With DD-PBE0 on HSE06 geometries, we obtain for a vacancy on the N sublattice next to a vacancy on the Al sublattice in Al1 N1 (charge +3, spin 3/2, about Cs symmetry, nucleus: Al with 4 N at 1.87 to 1.90 Å, 1.9 Å from the atom with the most spin, mean of 2 alike) (remark: a state with opposed spins is lower; the ground state is unsure) a quadrupole coupling constant C_Q(²⁷Al) of 4.17 MHz and a ∫(ρ↑ − ρ↓) dV over the atom's Voronoi cell of 0.003 electrons.